Computed values

We ran PBEsol on interstitial N in CaF2 [Fm-3m] (in the lowest form on its migration path) (remark: a rival form or path lies close; the supercell may bias an open shell's anisotropy; not checked against measurements) and found that its lowest principal value of the elastic dipole (positive if it expands the crystal) (charge -1, Fermi level at the valence band top) is 3.8 eV, its middle principal value of the elastic dipole (positive if it expands the crystal) (charge -1, Fermi level at the valence band top) is 8.2 eV and its highest principal value of the elastic dipole (positive if it expands the crystal) (charge -1, Fermi level at the valence band top) is 8.8 eV.
We ran PBEsol on the band of the C-H stretch of CH3 bonded to C (the lower in wavenumber of 2 such; one mode per cell) at the reacting site after the step ZnEt2 → ZnEt* + Et* on Ru(0001), with a quarter layer of O in hcp hollows (2×2) (1.0 nm² cell) (remark: the product may have lower forms) and found that its mean length of the stretching bonds is 1.154 Å.
We ran r2SCAN on a free-standing [100] NW (diameter 1.52 nm) of ScAl [Pm-3m] (32 atoms per repeat, as Al16Sc16) and found that its share of the bulk's bonds lost in the ideal cut (bonds of up to 3.51 Å) is 19 % and its share of undercoordinated atoms in the ideal cut is 62 %.
When the reaction In-O + H2S → In-SH + H-O of one molecule with one In-O bond in amorphous InGaZnO4 (at one 2.12 Å bond picked as typical, with the attacked In bonded to 5 O, and the leaving O to 4 In at angles of 90°, 99° and 117° to the bond, in the product) is calculated with r²SCAN+rVV10 (remark: a learned potential made the glass; other bonds change too; the attacked bond doesn't fully break), the distance from the attacked In to the leaving O is 2.36 Å, the distance from the attacked In to the molecule's S is 2.90 Å, the distance from the molecule's S to the transferred H is 4.05 Å and the distance from the leaving O to the transferred H is 0.98 Å.